crystal, space group, case, theory, remark, result
As1 Ba1 Cu1, I41md, -, hybrid DFT (HSE06), -, computed energy gap 0.70 eV
Cu3 Ge2 Sr1, P63/mmc, "neutral germanium-site vacancy, 36-atom supercell", hybrid DFT (HSE06), -, density of states within about 0.4 eV of the Fermi energy 0.341 states/eV per atom
melilite-type Sr2CuSi2O7, -, "indium on the copper site, substitution level 1/4", PET-OMat-S (machine-learned potential), -, energy of substitution -2.26 eV
Ni5PdFe2, I4/mmm, -, RPA@PBEsol, doubtful: it includes the strain energy of another functional's geometry, Ni3Fe–Pd3Fe mixing energy (Pm-3m endmembers as reference) -6.006 meV per atom